First-principles data

compound; space group; system; method; remark; surface energy [J/m²]
Zr5FePt2; Pbam; (100) surface, 10.7 Å film; N12; doubtful: it includes the strain energy of another functional's geometry; 1.69